Calculated properties

## InLiO2 (space group R-3m, no. 166), As_{O}, 1 out of 14
GGA-PBEsol results
cell length a: 3.237 Å
cell length c: 15.41 Å
average bond length at the dopant site (6 nearest neighbors): 2.609 Å
ΔV_atom/V_atom: 7.080 %

## Al2C2NbTi3 (space group P3m1, no. 156), N_{C} (next to 6 Ti), 1 out of 8
GGA-PBE results
cell length a: 3.064 Å
cell length c: 13.80 Å
average bond length at the dopant site (6 nearest neighbors): 2.098 Å
ΔV_atom/V_atom: -0.718 %

## AgNi7 (space group Fm-3m, no. 225)
GGA-PBEsol results
cell length a: 7.096 Å

## InN2Sc (space group R-3m, no. 166), Mg_{In}, -2% equibiaxial strain in (0001) ∥ cubic {111}, replacing 1 in every 7
GGA-PBEsol results
cell length a: 3.187 Å
cell length c: 15.68 Å
average bond length at the dopant site (6 nearest neighbors): 2.276 Å
ΔV_atom/V_atom: -0.442 %

## cubic perovskite NaO3Sb
LDA results
cell length a: 3.894 Å
volumetric mass density: 5.420 g/cm^3
⟨dNN⟩: 2.108 Å
average distance between Sb and its 6 nearest neighbours: 1.947 Å
expt.: NaO3Sb (brizziite, R-3): density 4.82 g/cm³ (specific gravity)

## Ga2TeSe (space group P63mc)
r²SCAN+D3(BJ) results
cell length a: 3.921 Å
cell length c: 32.93 Å
volumetric mass density: 5.241 g/cm^3
⟨dNN⟩: 2.496 Å
average interlayer spacing: 8.232 Å

## MgSi2 (space group R-3m)
GGA-PBEsol results
cell length a: 3.717 Å
cell length c: 14.27 Å

## Chevrel-phase InMo6Se8 (space group R-3, no. 148)
GGA-PBEsol results
cell length a: 9.420 Å
cell length c: 11.91 Å

## N4OSTi4 (space group Cm, no. 8), C_{N} (site 1 of 2), 1 out of 12
GGA-PBE results
cell length a: 5.998 Å
lattice parameter b: 10.69 Å
cell length c: 5.422 Å
average bond length at the dopant site (3 nearest neighbors): 2.015 Å
ΔV_atom/V_atom: 1.373 %

## C2HfSi (space group P3m1, no. 156)
r²SCAN results
cell length a: 3.365 Å
cell length c: 5.339 Å
volumetric mass density: 7.314 g/cm^3
⟨dNN⟩: 1.946 Å
shortest interatomic contact: 1.848 Å

## MgCdTe2 (space group I-42d)
GGA-PBEsol results
cell length a: 6.460 Å
cell length c: 12.95 Å
volumetric mass density: 4.815 g/cm^3
⟨dNN⟩: 2.793 Å
shortest interatomic contact: 2.786 Å

## BN (space group Fmm2, no. 42)
rev-vdW-DF2 results
cell length a: 2.512 Å
lattice parameter b: 6.558 Å
cell length c: 4.344 Å
volumetric mass density: 2.303 g/cm^3
⟨dNN⟩: 1.449 Å
average interlayer spacing: 3.279 Å
expt.: BN (cubic (c-BN), F-43m): density 3.49 g/cm³

## SSe7W4 (space group P3m1, no. 156), As_{Se} (site 2 of 7), 1 out of 21
PBE+D3(BJ) results
cell length a: 3.267 Å
cell length c: 25.30 Å
average bond length at the dopant site (3 nearest neighbors): 2.538 Å
ΔV_atom/V_atom: -0.308 %

## InBSb2 (space group P-4m2)
r²SCAN results
cell length a: 4.094 Å
cell length c: 6.194 Å

## GeSi7 (space group R3m, no. 160)
LDA results
cell length a: 3.846 Å
cell length c: 37.60 Å

## LuInTa2O8 (space group P2), Zr substituting for Lu, 1 in 4
r²SCAN results
cell length a: 4.921 Å
lattice parameter b: 5.759 Å
cell length c: 5.194 Å
average bond length at the dopant site (6 nearest neighbors): 2.127 Å
ΔV_atom/V_atom: -0.150 %